Computed values

[r²SCAN with HSE06 band edges] Cu2S (space group P43212), Zn on Cu's site, in the growth that favours it most: formation energy at the VBM for charge state +1 = 0.33 eV, formation energy at the VBM for charge state 0 = 2.05 eV, formation energy at the VBM for charge state -1 = 3.81 eV